We ran r2SCAN+rVV10 on Mg2CdZn3S3Se3 (P31m, #157) and found that its hole conductivity effective mass (directional harmonic mean) is 0.518 m_e, its shear modulus (VRH average) is 22.48 GPa, its VRH-averaged elastic modulus E is 60.21 GPa, its highest phonon frequency at q = 0 for the cell used in the calculation is 356.6 cm-1 and its ΔE_mix vs. P3m1 MgZnSSe and P3m1 CdZnSSe is -1.182 meV atom⁻¹.